Computed values

| Compound | Symmetry | System | Theory | Result |
|---|---|---|---|---|
| epsilon-Bi2O3 | - | neutral oxygen-site vacancy | r2SCAN meta-GGA | change of the net moment by a vacancy 0.00 μB |
| CSc2 | R-3m | - | r2SCAN meta-GGA | density 3.18 g/cm³; energy above competing phases -64 meV/atom; cohesive energy 5.80 eV/atom; states at Fermi level 0.54 per eV per atom |